Q: What does harmonic transition-state theory on optB88-vdW//rev-vdW-DF2 give for SiCl₄* dissociation to SiCl₃* + Cl* on the (100) face of Ni-terminated δ-Ni₂Si, axes chosen so that b < a < c, carrying 13.4 Si per nm² (surface cell area 1.05 nm²) (remark: the same calculation in rev-vdW-DF2 missed its lab check on clean surfaces' barriers; the saddle is mainly another motion than the bond's breaking)?
A: The log10 of the forward rate constant in s⁻¹ at 200 °C is 6.3, the log10 of the forward rate constant in s⁻¹ at 300 °C is 7.3, the log10 of the forward rate constant in s⁻¹ at 400 °C is 8.0 and the log10 of the probability of reaction per surface impingement from the gas at 300 °C is -3.9.

Task: estimate the optB88-vdW//rev-vdW-DF2 result for the reaction Mo(CH2CHCH2)Cp(CO)2* → Mo(CH2CHCH2)Cp(CO)* + CO* on Mo(321) precovered with 10.8 O per nm² (surface cell area 1.67 nm²) (remark: the same calculation in rev-vdW-DF2 missed its lab check on clean surfaces' barriers; the barrier may be far too high, as the path may not begin at the reactant's lowest pose; the saddle has no imaginary mode on a rigid slab).
Answer: apparent activation energy relative to the gas-phase reactant 0.63 eV

Task: estimate the PBEsol on HSE06 geometries result for a defect pair of W on the In site and a vacant In site in c-indium sesquioxide (charge +1, spin 1/2, on the In site with 6 O at a mean 2.18 Å and the In site with 6 O at a mean 2.19 Å, about C1 symmetry, nucleus: W with 6 O at 1.78 to 2.15 Å, part of the defect, 5.44 Å from the atom with the most spin) (remark: transition-metal guests' couplings missed their lab check; this charge is never the stable one; the isotropic part lacks core polarization).
Answer: ¹⁸³W anisotropic HFCC (A∥ − A_iso)/2 0.02 MHz

Task: estimate the r²SCAN result for a defect pair of Y on the Al site and a vacant N site in aluminium nitride (charge state +3) (remark: such values missed their lab check).
Answer: initial-state N 1s BE shift vs. the perfect crystal (avg. of 3 atoms, 2.6 Å from defect center) 1.04 eV, N 1s binding energy shift relative to defect-free bulk in the initial-state approximation (single atom 2.8 Å from the defect centre) 1.92 eV, initial-state N 1s BE shift vs. the perfect crystal (avg. of 4 atoms, 3.2 Å from defect center) 1.92 eV, initial-state N 1s BE shift vs. the perfect crystal (avg. of 2 atoms, 3.5 Å from defect center) 1.52 eV and N 1s binding energy shift relative to defect-free bulk in the initial-state approximation (single atom 5.0 Å from the defect centre) 2.09 eV

Q: What does HSE06 give for a defect pair of La on the Hf site and H in an interstitial position in hafnium orthosilicate [I4₁/amd, tetragonal] (lowest formation energy configuration for each q) (remark: the supercell may bias an open shell's anisotropy; not checked against measurements)?
A: The change in charged-state formation energy at EF = VBM, q = +1, hydrostatic ΔV/V = -1.5% is 410 meV, the change in charged-state formation energy at EF = VBM, q = +1, hydrostatic ΔV/V = +1.5% is -405 meV, the formation energy at -2% (001) biaxial strain relative to the unstrained crystal, charge state +1, Fermi level at the valence band maximum is 644 meV, the formation energy at -1% strain under [100] uniaxial stress relative to the unstrained crystal, charge state +1, energetically most favourable orientation, Fermi level at the valence band maximum is 117 meV and the formation energy at +1% strain under [100] uniaxial stress relative to the unstrained crystal, charge state +1, energetically most favourable orientation, Fermi level at the valence band maximum is -179 meV.

Q: What does RPBE on r2SCAN geometries give for Pt migration by the vacancy mechanism in NbSi2 [P6222] (on Si's site, paired with a vacancy of Si) (remark: not checked against measurements)?
A: The solute–vacancy binding energy (positive = attractive) is 0.36 eV.

Task: estimate the r²SCAN result for oxygen diffusion along the CSL heterointerface of Ir(111) and N-terminated TaN(0001) in the WC structure (16:13 coincidence cell, rotation angle 13.9°, TaN strained by 2.7% and 2.7%) (remark: this method missed its lab check; an idealized interface; metastable, as the host can rebuild around the defect; some host atoms leave their sites in the lowest form).
Answer: segregation energy relative to the most stable site in bulk Ir (negative = favourable) -2.27 eV

Q: What does PBEsol ΔSCF on r2SCAN geometries give for a defect pair of Al on the Mg site and F on the O site in magnesia (charge 0, atom: O with 1 Al at 1.92 Å and 5 Mg at 2.14 to 2.24 Å, 1.9 Å from the defect) (remark: such values missed their lab check)?
A: The O 1s binding energy shift with respect to the pristine bulk is 0.43 eV.

Task: estimate the HISS result for a defect pair of As on the Si site and vanadium on the Si site in 4H-carborundum [P6₃mc, hexagonal] (hk configuration on Si sites, total magnetic moment 1 μ_B for q = +1 and 2 μ_B for q = 0) (remark: such values missed their lab check).
Answer: Franck–Condon shift dFC in charge state +1, from the geometry of charge state 0 0.42 eV, S (q = +1, from the q = 0 geometry) 4.9, effective phonon frequency ħΩ for charge state +1 in the +1/0 configuration coordinate diagram 80 meV, Franck–Condon shift dFC in charge state 0, from the geometry of charge state +1 0.43 eV, S (q = 0, from the q = +1 geometry) 5.1 and effective phonon frequency ħΩ for charge state 0 in the +1/0 configuration coordinate diagram 78 meV

Task: estimate the r2SCAN on HSE06 geometries result for N on O's site next to interstitial Cu in alpha-Al2O3 [R-3c] (charge +1, spin 1/2, about C1 symmetry, nucleus: Al with 5 O at 1.87 to 1.98 Å and 1 N at 1.99 Å, 3.6 Å from the atom with the most spin) (remark: the isotropic part lacks core polarization).
Answer: isotropic ²⁷Al HFCC 17.8 MHz and ²⁷Al anisotropic hyperfine constant b (A∥ = a + 2b) 2.24 MHz

Q: What does r²SCAN give for a free-standing (110) slab, 1.06 nm thick, of OsAl [Pm3̄m, cubic] (5-atomic-layer-thick film)?
A: The separation of atomic planes 1 and 2 from the top after relaxation is 2.123 angstrom, the separation of atomic planes 2 and 3 from the top after relaxation is 2.106 angstrom and the separation of atomic planes 3 and 4 from the top after relaxation is 2.106 angstrom.

Q: What does r²SCAN give for Ce on Zn's site in wurtzite ZnO [P63mc] (charge +2)?
A: The Ce self-force constant along the softest principal axis is 14.5 eV/Å², the intermediate principal on-site spring constant k_mid of cerium is 20.4 eV/Å² and the maximum principal value of the onsite force-constant tensor Φii of the cerium atom is 20.4 eV/Å².

Q: What does DD-r2SCAN give for Al on Hf's site next to Nb on Hf's site in monoclinic HfO2 [P21/c] (in its lowest form at each charge) (remark: not checked against measurements)?
A: The lowest eigenvalue of the elastic dipole tensor in charge state 0 (positive for lattice expansion) is -20.3 eV, the P2 (q = 0), elastic dipole tensor eigenvalue with P1 ≤ P2 ≤ P3 (positive for expansion) is -11.7 eV and the largest eigenvalue of the defect force-dipole tensor at charge 0 (positive when the defect expands the lattice) is -5.7 eV.

Q: What does r²SCAN give for a Ga atom (bonded to 4 O; 3.99 Å from the defect) at an O vacancy holding one H (charge +1; as H on metal; the missing O was bonded to 4 In; nearest metals In at 2.1 Å, In at 2.3 Å, In at 2.5 Å, In at 2.6 Å and Ga at 3.3 Å) in amorphous InGaZnO_x (In/Ga/Zn molar ratio 4/1/1) (remark: not checked against measurements; a learned potential made the glass; without the cell's charged background, about 0.2 eV higher per unit of positive charge; with the core hole its sign may differ)?
A: The initial-state ΔBE(Ga 1s) vs. the Ga mean in the defect-free film is -0.04 eV and the Ga 1s binding energy shift in the initial-state approximation, relative to the same atom without the defect is 0.08 eV.

Task: estimate the optB88-vdW//rev-vdW-DF2 result for SiH3Cl adsorbed on Si-terminated TaSi2(10-12) precovered with 15.7 F per nm² (1.53 nm² cell) (remark: the same calculation in rev-vdW-DF2 missed its lab check on clean surfaces; the surface itself rearranges; the layer rearranges into a lower form than its reference; an adsorbed state may be short-lived; it may split as it lands; the layer has a lower arrangement that the search missed; the search may have missed a lower arrangement of the layer; may include a further rebuilding of the surface).
Answer: adsorption energy ΔE_ads (exothermic negative) -0.51 eV

Q: What does r2SCAN+rVV10 give for the reaction O-Sn(NMe2)3* + H2O2 → O-Sn(NMe2)2(OOH)* + HNMe2 (co-reactant's ligand exchange; following O-H* + Sn(NMe2)4 → O-Sn(NMe2)3* + HNMe2; the grafted Sn is bonded to one O of the surface) on α-cristobalite SiO2(101) with 4.9 single silanols per nm² (1.63 nm² cell)?
A: The ZPE(TS) − ZPE(adsorbed reactants) is -0.08 eV, the zero-point energy correction to the transition-state energy relative to the separated reactants is 0.00 eV, the zero-point correction to the adsorption energy of the unreacted molecule is 0.08 eV and the ΔZPE (separated reactants → separated products) is 0.04 eV.